Simulation summary

Formula	Space group	System	Theory	Remark	Result
Pd6NiCa	Fm-3m, No. 225	double counting: fixed, bands: r2scan, kelvin: 600	r2SCAN+DMFT at 600 K with a fixed double counting, paramagnetic	-	paramagnetic DMFT band gap 0.0 eV; mass enhancement m*/m from DFT+DMFT 1.40; electronic specific heat coefficient γ per formula unit from dynamical mean-field theory 21.3 mJ/(mol K²); DMFT long-time local moment along one axis in the paramagnetic state, maximum over sites 0.60 μB; largest unscreened (instantaneous) local moment along one axis within DMFT 1.05 μB
IrSn2O6	Cmmm, No. 65	-	r2SCAN+rVV10	-	mean atomic volume 11.5 Å³/atom
IrCa3O6	R-3, No. 148	-	r²SCAN	not an altermagnet	degree of spin polarisation of a current flowing in the best direction 0.00 %; largest altermagnetic band splitting 0.00 eV; mean altermagnetic band splitting 0.000 eV
YFeRu	Imma	double counting: fixed, bands: r2scan, kelvin: 600	r2SCAN+DMFT at 600 K with a fixed double counting, paramagnetic	-	paramagnetic DMFT band gap 0.0 eV
BaNiTiO4	Pmc21	-	r2SCAN+U	-	mean atomic volume 12.4 Å³/atom
Nb3V2Te4	C2/m	double counting: fixed, bands: r2scan, kelvin: 600	r2SCAN+DMFT at 600 K with a fixed double counting, paramagnetic	-	paramagnetic DMFT band gap 0.0 eV; mass enhancement m*/m from DFT+DMFT 1.47; electronic specific heat coefficient γ per formula unit from dynamical mean-field theory 21.8 mJ/(mol K²); DMFT long-time local moment along one axis in the paramagnetic state, maximum over sites 0.64 μB; largest unscreened (instantaneous) local moment along one axis within DMFT 2.00 μB
GeSe	P213	-	AFQMC on the volume (against r2SCAN)	-	AFQMC volume correction 1.2 %
FeCsO2	C2/c, No. 15	-	r2SCAN+U	-	shear modulus μ 10 GPa; Young's modulus 27 GPa
IrFeY	Imma, No. 74	-	r²SCAN	-	mean atomic volume 17.3 Å³/atom
GaCoGe2	I4/mmm, No. 139	-	r²SCAN	-	crystal density 7.25 g/cm3; formation energy with respect to competing phases 106 meV/atom; E_coh per atom 3.83 eV atom⁻¹; DOS(EF) 0.44 per eV per atom
half-Heusler yttrium platinum bismuthide	-	-	r2SCAN+rVV10	-	formation enthalpy -1.16 eV atom⁻¹
Mo2BO3F3	R32, No. 155	-	r²SCAN	-	crystal density 5.05 g/cm3; formation energy with respect to competing phases 41 meV/atom; E_coh per atom 5.53 eV atom⁻¹